Q: What does DFT (HSE06) give for AgNb₂F₁₂ (space group P1̄) (start: HSE06)?
A: The band gap of the HSE06 run from which G0W0 starts is 3.25 eV.